{"compound": "low-density a-InGaZnO4 (ρ = 5.24 g/cm³)", "system": "Ga atom (neighbours O at 1.75, 1.80 and 1.80 Å; nearest metal Zn at 2.78 Å; 2.29 Å from the defect) at an O vacancy (charge +2; the missing O was bonded to 2 Ga and 1 Zn; nearest metals Ga at 2.3 Å, Ga at 2.8 Å, Zn at 3.4 Å and In at 4.0 Å)", "method": "r²SCAN", "remark": "not checked against measurements; a learned potential made the glass; without the cell's charged background, about 0.2 eV higher per unit of positive charge; with the core hole its sign may differ", "initial-state chemical shift of the Ga 1s binding energy from its mean in the defect-free film [eV]": 0.97, "initial-state chemical shift of the Ga 1s XPS binding energy from the same atom's defect-free value [eV]": 1.37}